a Ga vacancy near the interface of SiO2 on GaN(1-100), 1.5 Å into the GaN from interface 2, at a site bonded to 4 N by HSE06 hybrid DFT (remark: one site in one model; this method missed its lab check) => transition level above valence band of GaN (0/-1) 1.31 eV, transition level below conduction band of GaN (0/-1) 1.90 eV, transition level above valence band of amorphous SiO2 (0/-1) 2.58 eV, transition level below conduction band of amorphous SiO2 (0/-1) 4.89 eV, transition level above valence band of GaN (-1/-2) 1.75 eV, transition level below conduction band of GaN (-1/-2) 1.46 eV
V_O–H complex near the Al2O3/GaN(0001) interface, 1.1 Å deep in a-Al2O3 on N-face GaN (000-1), interface 2 by HISS (remark: one site in one model; one charge is only metastable; the passivant doesn't stay bonded at the defect; the defect moves or rebonds away from this site; includes a wider rearrangement of the stack; its depth differs with its charge; the same calculation in HSE06 missed its lab check) => transition level above valence band of GaN (+3/+2) 4.34 eV
Ga on Si's site near the interface of Si3N4 on the polar faces of GaN, 1.7 Å into the amorphous Si3N4 from interface 1, the Ga face, (0001), of GaN against Si3N4, at a site bonded to 4 N by TASK (remark: one site in one model; one charge is only metastable; the glass itself may hold the carrier; the same calculation in HSE06 missed its lab check) => transition level above valence band of GaN (0/-1) 0.14 eV